[DFT (PBEsol)] IrSi₃U (space group I4mm, tetragonal), (100) surface, 8.2 Å thick: density of states N(E) averaged over approximately E_F ± 0.2 eV = 1.502 states/eV per atom, spin polarization around the Fermi energy = 75.47 %, largest single-site spin moment (m_max) = 2.060 Bohr magnetons